Simulation summary

| Crystal | Case | Theory | Remark | Shortest bond length Ni-Si [Å] | Longest bond length Ni-Si [Å] | Bond length Ni-Ga (to the adsorbate) [Å] |
|---|---|---|---|---|---|---|
| clean NiSi(010) surface (indexed in Pnma with b as the shortest axis) | surface Ni atom (bonded to 4 Si, and to Ga of the adsorbate; 0.1 Å above the adsorbate-free surface's top heavy atom) beside reacted GaEt3 (split into C2H5Ga (on Ni) and 2 × C2H5 (on Si)), θ = 0.89 nm⁻² | r2SCAN+rVV10 | the thin slab distorts; the surface is metastable, as it has a lower form; other products may be lower | 2.20 | 2.38 | 2.32 |